Computed values

We ran CCSD(T)//ωB97X-D3(BJ) on the gas-phase dissociative ionization e⁻ + AlCl(OEt) → AlCl + OEt⁺ (rearranged) + 2 e⁻ (remark: not checked against measurements) and found that its thermochemical onset at 0 K is 9.16 eV.

We ran r2SCAN-D4//ωB97X-D3(BJ) on the gas-phase ion-pair formation e⁻ + Li(allyl) → Li⁺ + allyl⁻ + e⁻ (remark: not checked against measurements) and found that its thermochemical onset at 0 K is 7.02 eV.